DFT-PBE gives CsRbLi4Cl6 [C2/m, #12] ((001) biaxial strain, ε = +1%) an average electron effective mass of 0.44 m_e.